DFT results

AlN(0001) with 3/4 ML of F (1 ML = one per top-layer Al atom), Cl atom (bonded to Ti; one of 2 alike) of intact adsorbed TiCl4, 1.00 nm⁻² coverage by PBEsol ΔSCF on r²SCAN+rVV10 geometries (remark: its lab check passed, but had no case like this; the slab has an unscreened polarization field; the slab's own field lowers the top's lines by roughly 0.55 eV against the substrate's; a bond of the surface opens) → Cl 2p3/2 binding energy (referenced to the vacuum level of the adsorbate-free surface, calibrated to one measured line) 205.06 eV
α-cristobalite SiO2(101) surface with 4.9 single silanol groups per nm², Cl atom (bonded to 2 Ga) of intact adsorbed Ga2Cl6, 0.61 nm⁻² coverage by PBEsol ΔSCF on r²SCAN+rVV10 geometries (remark: its lab check passed, but had no case like this; partly dissociated, with a bond stretched by over 18%) → Cl 2p3/2 binding energy (referenced to the vacuum level of the adsorbate-free surface, calibrated to one measured line) 205.82 eV
bare hexagonal La2O3(0001), Cl atom (bonded to Hf, and to 2 La of the surface) of intact adsorbed HfCl4, coverage 0.83 per nm² by HSE06 ΔSCF on r²SCAN+rVV10 geometries (remark: its lab check passed, but had no case like this; a little less sure, as it converged slowly) → Cl 2p3/2 binding energy (referenced to the vacuum level of the adsorbate-free surface, calibrated to one measured line) 203.42 eV
hydroxylated monoclinic ZrO2 (-111) facet with 4.5 μ-OH groups per nm², Cl atom (in Cl3Ti; bonded to Ti) of the adsorbed product of the step O-H* + TiCl4 → O-TiCl3* + HCl, 0.75 nm⁻² coverage by HSE06 ΔSCF on r²SCAN+rVV10 geometries (remark: its lab check passed, but had no case like this; the product may have lower forms) → Cl 2p3/2 binding energy (referenced to the vacuum level of the adsorbate-free surface, calibrated to one measured line) 202.77 eV
Ge(100)-(2×1), with one H on each dimer atom, Cl atom (in ClFH; bonded to H and F) of reacted ClF3 (split into ClF (on H) and 2 × F (on Ge)), coverage 0.78 per nm² by r²SCAN ΔSCF on r²SCAN+rVV10 geometries (remark: other products may be lower; less sure, as electrons probably drifted into a level that the hole pulls down) → Cl 2p3/2 binding energy (referenced to the vacuum level of the adsorbate-free surface, calibrated to one measured line) 203.79 eV
fluorinated monoclinic HfO2(001) surface with 7.6 bridging F atoms per nm², Cl atom (bonded to Ti; Cl-Ti 2.17 Å) of intact adsorbed TiCl4, 0.95 nm⁻² coverage by HSE06 ΔSCF on r²SCAN+rVV10 geometries (remark: its lab check passed, but had no case like this; one of several forms of this termination; the surface is metastable, as it has a lower form) → Cl 2p3/2 binding energy (referenced to the vacuum level of the adsorbate-free surface, calibrated to one measured line) 204.86 eV
bare β-Si3N4 (10-10) surface, Cl atom (in ClH2Si; bonded to Si) of reacted SiH2Cl2 (split into ClH2Si (on N) and Cl (on Si)), 0.76 nm⁻² coverage by HSE06 ΔSCF on r²SCAN+rVV10 geometries (remark: its lab check passed, but had no case like this; other products may be lower) → Cl 2p3/2 binding energy (referenced to the vacuum level of the adsorbate-free surface, calibrated to one measured line) 205.41 eV
uncovered (0001) face of cobalt, Cl atom (bonded to Mo, and to 2 Co of the surface; one of 2 alike) of intact adsorbed MoOCl4, 1.19 nm⁻² coverage by PBEsol ΔSCF on r²SCAN+rVV10 geometries (remark: its lab check passed, but had no case like this; at best metastable, as a reacted form is lower) → Cl 2p3/2 BE (vs. EF, one-point calibration to experiment) 198.88 eV
bare Cu(111), Cl atom (in Cl3Mo; bonded to Mo, and to Cu of the surface; one of 2 alike) of the adsorbed product of the step MoCl4* → MoCl3* + Cl* (earlier: MoCl5 dissociates at its bond to Cl), coverage 1.14 per nm² by PBEsol ΔSCF on r²SCAN+rVV10 geometries (remark: its lab check passed, but had no case like this; the product may have lower forms) → Cl 2p3/2 BE (vs. EF, one-point calibration to experiment) 198.53 eV
amorphous InGaZnO4 with 6.9 OH per nm², Cl atom (in Cl2HHfO; bonded to Hf; accepting an H bond from O; one of 2 alike) of the adsorbed product of the step O-HfCl3* + H2O → O-HfCl2(OH)* + HCl (earlier: HfCl4 binds at O-H and loses Cl as HCl), coverage 0.86 per nm² by HSE06 ΔSCF on r²SCAN+rVV10 geometries (remark: its lab check passed, but had no case like this; one small patch, and a learned potential made the glass; the surface is metastable, as it has a lower form; the product may have lower forms) → Cl 2p3/2 binding energy (referenced to the vacuum level of the adsorbate-free surface, calibrated to one measured line) 202.57 eV
bare Ru(0001), Cl atom (in Cl4W; bonded to W) of reacted WCl6 (split into Cl4W (on Ru) and 2 × Cl (on Ru)), coverage 0.99 per nm² by r²SCAN ΔSCF on r²SCAN+rVV10 geometries (remark: its lab check passed, but had no case like this; other products may be lower) → Cl 2p3/2 BE (vs. EF, one-point calibration to experiment) 198.09 eV